DFT results

harmonic transition-state theory on optB88-vdW//rev-vdW-DF2 gives the RhCl(CO)2* + B* → Rh(CO)2* + BCl* step on the (100) surface of Rh (remark: the same calculation in rev-vdW-DF2 missed its lab check on barriers) a log10 of the forward reaction rate per site in s⁻¹ at unit coverages and 200 °C of 5.1, a log10 of the forward reaction rate per site in s⁻¹ at unit coverages and 300 °C of 6.5, a log10 of the forward reaction rate per site in s⁻¹ at unit coverages and 400 °C of 7.4 and a log10 of the reverse rate constant in s⁻¹ at 300 °C, per site at unit coverages of 7.5.

harmonic transition-state theory on RPBE//rev-vdW-DF2 gives the dissociation of adsorbed HCHO into adsorbed CH2 and O on CH2CHCHCH2-precovered Ru(0001) (2.0 CH2CHCHCH2 per nm²) (1.02 nm² cell) a log10(k_1/s⁻¹), forward step, T = 200 °C of 3.3, a log10(k_1/s⁻¹), forward step, T = 300 °C of 5.1, a log10(k_1/s⁻¹), forward step, T = 400 °C of 6.3 and a log10 of the reverse rate constant in s⁻¹ at 300 °C, per site at unit coverages of -2.5.

harmonic transition-state theory on r²SCAN+rVV10//rev-vdW-DF2 gives the reaction Si3H8* → SiH3SiH2* + SiH3* on Si-terminated NbSi2(10-12) precovered with 3.9 N(CH3)2 per nm² (1.53 nm² cell) (remark: the same calculation in rev-vdW-DF2 missed its lab check on clean surfaces' barriers; an adsorbed state may be short-lived; it may split as it lands; the surface itself rearranges; the layer rearranges into a higher form than its reference, and a lower one may exist; only an estimate, as no saddle converged) a log10(k_1/s⁻¹), forward step, T = 200 °C of 4.4, a log10(k_1/s⁻¹), forward step, T = 300 °C of 5.1 and a log10(k_1/s⁻¹), forward step, T = 400 °C of 5.6.

harmonic transition-state theory on optB88-vdW//rev-vdW-DF2 gives the reaction Al(CH3CH(CH2)CH3)3* → Al(CH3CH(CH2)CH3)2* + CH3CH(CH2)CH3* on Al/Ni-terminated NiAl(110) precovered with 1.2 acac per nm² (1.64 nm² cell, acac: acetylacetonate) (remark: the same calculation in rev-vdW-DF2 missed its lab check on clean surfaces' barriers; the saddle has no imaginary mode on a rigid slab; may be too fast, as any rise to the separated fragments isn't counted) a log10(k_1/s⁻¹), forward step, T = 200 °C of 10.6, a log10(k_1/s⁻¹), forward step, T = 300 °C of 11.0, a log10(k_1/s⁻¹), forward step, T = 400 °C of 11.3 and a log10 γ (reaction probability per gas-phase collision with the surface, no blocking by the layer, 300 °C) of 0.0.